DFT results

Compound & Space group & System & Functional & Remark & Result \\
\hline
Cu$_{3}$MgO$_{4}$ & P$\bar{4}$3m, cubic & under 8 GPa & PBE & doubtful & density of states within about 0.2 eV of the Fermi level 0.826 states/eV per atom; spin polarisation near the Fermi level -34.08 % \\
Al$_{2}$Cd$_{2}$Li & P4/nmm, tetragonal & lattice fixed to that of LiAg$_{2}$Al$_{2}$ & PBEsol & doubtful & density of states within about 0.2 eV of the Fermi level 0.262 states/eV per atom \\
LuYZrTa & Pmm2 & -2.25% biaxial strain in the (001) plane, other dimensions held & PBEsol & - & density of states within about 0.2 eV of the Fermi level 0.968 states/eV per atom; mean Fermi velocity 2.663 10⁵ m/s; energy relative to the unstrained cell 15.87 meV/atom; mean in-plane stress, positive in tension -4.697 GPa \\
Ni$_{3}$Co$_{4}$Mn & P$\bar{4}$m2, tetragonal & +2% [001] uniaxial strain, lateral dimensions fixed & PBEsol & - & density of states within about 0.2 eV of the Fermi level 0.966 states/eV per atom; spin polarisation near the Fermi level -41.02 %; largest spin moment on one atom 3.104 μB; energy relative to the unstrained cell 3.529 meV/atom; uniaxial stress, positive in tension 5.456 GPa \\
AlNi$_{2}$Sb & P4mm, tetragonal & - & LDA (VWN) & - & density of states within about 0.2 eV of the Fermi level 0.419 states/eV per atom; mean Fermi velocity 4.986 10⁵ m/s \\
Ti$_{3}$ZrSi$_{2}$Ge$_{2}$ & Pm, monoclinic & under 4 GPa & LDA & - & density of states within about 0.2 eV of the Fermi level 0.409 states/eV per atom \\
LaNi3Pb2 & P6/mmm & at 4.5 GPa & PBE & - & density of states within about 0.2 eV of the Fermi level 1.084 states/eV per atom \\
CuBa$_{2}$Cl$_{4}$I$_{2}$ & I4/mmm, tetragonal & - & LDA & - & density of states within about 0.2 eV of the Fermi level 0.245 states/eV per atom; largest spin moment on one atom 0.000 μB \\